DFT results

formula	symmetry	case	theory	remark	¹⁷O Fermi contact term [MHz]	¹⁷O anisotropic hfi parameter (A∥ − a)/2 [MHz]	CQ(¹⁷O) [MHz]	atomic spin population (Voronoi partitioning) [electrons]
monoclinic HfO2	P2_1/c, No. 14	N_O–Li_i center, charge +1, spin 1/2, on the O site with 3 Hf at a mean 2.08 Å, about C1 symmetry, nucleus: O with 3 Hf at 2.03 to 2.16 Å, 2.86 Å from the atom with the most spin	DD-PBE0 on HSE06 geometries	this charge is never the stable one	-7.84	-3.97	0.85	0.022